First-principles data

- elementary step CH3C(CH2)CH3* + * → CH3C(CH)CH3* + H* on Ru(10-11): RPBE//rev-vdW-DF2 activation barrier from the adsorbed reactant 0.38 eV, energy of the transition state relative to the gas-phase reactant 0.03 eV
- loss of a C atom from CNH* to the Mo(321) surface, leaving NH* + C*: rev-vdW-DF2 (remark: this method missed its lab check) activation barrier from the adsorbed reactant 0.77 eV
- breakdown of Al(CH3)F already adsorbed on rhodium (111) into AlF* and CH3*: optB88-vdW//rev-vdW-DF2 (remark: the same calculation in rev-vdW-DF2 missed its lab check) activation barrier from the adsorbed reactant 0.02 eV
- the reaction Ir(acac)(CO)* → Ir(acac)* + CO* on Ir(211), acac: acetylacetonate: RPBE//rev-vdW-DF2 activation barrier from the adsorbed reactant 0.23 eV
- reaction Ti(CH3CH(CH3)O)4(NH2)* → Ti(CH3CH(CH3)O)4* + NH2* on N/Ti-terminated TiN(100): RPBE//rev-vdW-DF2 activation barrier from the adsorbed reactant 0.93 eV